{"formula": "rhombohedral AgCl", "sg": "#166", "case": "S incorporated on the Cl sublattice (SCl), +2.4% (111) epitaxial strain, dopant fraction 1/16", "xc": "SevenNet-0 (machine-learned potential)", "remark": "doubtful: it relaxed to a cell whose proportions differ from the given one's by over 8%", "substitution energy E_sub [eV]": 0.6}
{"formula": "monoclinic GaInN₂", "sg": "#8", "case": "Sn incorporated on the Ga sublattice (SnGa) (site 2 of 3), on 1 of 9 sublattice sites", "xc": "PET-MAD-S 1.6 (machine-learned potential)", "substitution energy E_sub [eV]": 1.0}
{"formula": "BaSr2Ti3O9", "sg": "P-3m1", "case": "Ru substituting for Ti (site 2 of 2), 1 in 6", "xc": "DFT (PBE)", "remark": "doubtful: it includes the strain energy of another functional's geometry", "substitution energy E_sub [eV]": 6.8}
{"formula": "GaAl4P5", "sg": "I-4", "case": "Si substituting for P (next to 4 Al), 1 in 15", "xc": "PET-OMat-S (machine-learned potential)", "substitution energy E_sub [eV]": 2.4}